Simulation summary

RPA@r2SCAN predicts that AuIn (P21/m) (remark: doubtful: it includes the strain energy of another functional's geometry) has an E$_f$ of -0.24 eV/atom. When AuIn (phase not stated) is measured, the formation enthalpy is -10.8 kcal/mol (298.15 K).
r2SCAN gives Nb1 O5 Sb1 (P4/nmm) a CBM effective mass of 0.45 m0.